Task: estimate the r2SCAN+SOC result for BaMg2Sb2 in I4/mmm, no. 139.
Answer: r2SCAN band gap with spin-orbit coupling 0.64 eV

Q: What does r2SCAN+SOC give for K2BaI4 in C2/m, no. 12?
A: The r2SCAN band gap with spin-orbit coupling is 3.71 eV.